Calculated properties

1. tetragonal InGeWO6 [P42nm]: r2SCAN+U (remark: without LO-TO splitting) ω_max(Γ) 833 cm⁻¹
2. rhombohedral strontium scandium iridium oxide Sr3ScIrO6 [R-3c]: HSE optical permittivity ε_opt 4.19, n 2.05, Δn 0.208, reflectance in the transparent region below the gap 0.118, electronic dipole polarizability 18.5 Å³ per formula unit